DFT results

Crystal; Symmetry; Functional; Result
VH; I-4m2; DFT-r2SCAN; energy of formation -0.27 eV per atom
ZnLiAs; Pnma; HSE06+D3; net moment 0.00 μB per atom
CuKO₂; Cmcm; r2SCAN+rVV10; net moment 0.00 μB per atom
AlB2-type MgB₂; P6/mmm; DFT-r2SCAN; net moment 0.00 μB per atom